With r²SCAN, we obtain for a (101̄1) slab of AlB2-type BaGa₂ [P6/mmm, hexagonal] (Ga-terminated, with Ba beneath) an azimuthally averaged tensile surface stress of 0.3 N/m. Calculations on a (101̄0) slab of Zr₆SnBi₂ [P6̄2m, hexagonal] (Zr-terminated, with Bi beneath) with r²SCAN yield an azimuthally averaged tensile surface stress of 1.1 N/m.